According to ωB97X-D3(BJ), the gas-phase reaction SiCl3(CH2CH2CH3) + SiH(OSiH3)3 → Si(OSiH3)3(SiCl2(CH2CH2CH3)) + HCl (second reactant: a molecular model of a hydride; surface modeled: silica) has a reaction entropy at 298 K and 1 bar of -40.6 J/(mol K) and a zero-point contribution to the reaction enthalpy of -5.8 kJ/mol. At the transition-state theory on HSE06-D3(BJ)//r²SCAN+rVV10 level, bis(ethylcyclopentadienyl)ruthenium adsorbed on a full inhibitor layer of ethanol (bound by EtOH + OH* → C2H5O* + H2O; 4.5 per nm²) on hydroxylated monoclinic ZrO2(-111), with 4.5 bridging OH per nm² (1.33 nm² cell) (remark: not checked against measurements; with estimated vibrations) shows a Arrhenius activation energy of molecular desorption (250 °C) of 0.70 eV, a log10 of the rate constant of molecular desorption in s⁻¹ (150 °C) of 9.9, a log10 of the rate constant of molecular desorption in s⁻¹ (250 °C) of 11.5 and a log10 of the rate constant of molecular desorption in s⁻¹ (350 °C) of 12.6.